First-principles data

1. BaSnF6 (R-3m, no. 166): PBEsol total (electronic + ionic) dielectric constant 10.4
2. MgYFe$_4$ (F-43m): HSE12s density of states within about 0.2 eV of the Fermi energy 0.593 states/eV per atom, spin polarisation near the Fermi level -43.03 %, highest spin magnetic moment among all atomic sites 3.385 Bohr magnetons
3. Na$_2$K$_2$SSe (P4mm): DD-RSH-CAM calculated smallest direct gap 3.376 eV
4. MgSnZn2O4 (Pmm2): r²SCAN density ρ 5.261 g/cm3, average nearest-neighbor distance ⟨d$_{NN}$⟩ 2.016 Å, a 3.286 Å, lattice parameter b 6.923 Å, cell parameter along the c axis 4.686 Å, avg. NN distance at the Sn site (4 neighbors) 2.291 Å
5. Au$_2$GeSSe$_2$ (Cmc2$_1$): PBEsol m$_e$* 0.39 mₑ
6. Cd$_4$HgZnTe$_6$ (P3m1): MACE-MPA-0 (machine-learned potential) wavenumber of the lowest-lying optical phonon at the Brillouin zone centre (negative if imaginary) 16.93 cm^-1
7. rocksalt YSb (Fm-3m): PET-OMAD-S (machine-learned potential) isotropic shear modulus μ (Hill approximation) 35.49 GPa, polycrystalline Young's modulus (Hill) 90.38 GPa, stiffness matrix element C11 159.7 GPa, stiffness matrix element C12 19.79 GPa, stiffness matrix element C44 21.71 GPa, Poisson's ratio (Hill) 0.273
8. Mg3Zn3SSe2Te3 (Pm): PBEsol m$_e$* 0.14 mₑ